Simulation summary

Calculations on orthorhombic Y6Au4AlGa (Pmmm) with r²SCAN+D3(BJ)-ATM yield a mean atomic volume of 23 Å³/atom.

With r²SCAN+rVV10, we obtain for tetragonal YCuC (P42/mmc) a mean atomic volume of 16 Å³/atom.

Calculations on orthorhombic Ru3Pd3Al5Sn (Cmm2) (-0.5% biaxial strain in the (001) plane) with DFT-PBEsol yield a mean atomic volume of 14 Å³/atom.

Calculations on B2SbAs (P3m1) with DFT-HSE06 yield a mean atomic volume of 16 Å³/atom.